Simulation summary

Calculations on LuNi2 in Fd-3m (on the lattice of ScNi2) with r2SCAN yield a lowest optical phonon frequency at Γ (imaginary shown as negative) of 133.6 cm⁻¹.
Calculations on PtZrSe3Te in Pm (-0.75% uniaxial strain along [001]) with r2SCAN+rVV10 yield a density of states within about 0.2 eV of the Fermi energy of 0.119 states/eV per atom, an E(ε) − E(0) of 0.378 meV per atom and a longitudinal stress in uniaxial tension (+) or compression (−) of -0.638 GPa.